First-principles data

Within r2SCAN ΔSCF on r2SCAN+rVV10 geometries, a surface Zn atom (bonded to 4 O, and to O of the adsorbate; 1.1 Å below the adsorbate-free surface's top heavy atom; one of 4 alike) beside reacted HCOOH (split into OH (on Zn) and CHO (on O and Zn)) on ZnO(0001) (wurtzite, hydroxylated, 5.6 bridging OH/nm²) (adsorbate coverage of 0.92 per nm²) (remark: the slab has an unscreened polarization field; the slab's own field lowers the top's lines by roughly 0.2 eV against the substrate's; other products may be lower) is found to have an EB(Zn 2p3/2) − EB(substrate Zn 2p3/2) of 0.13 eV and a Zn 2p3/2 initial-state shift vs. the substrate line of -0.24 eV.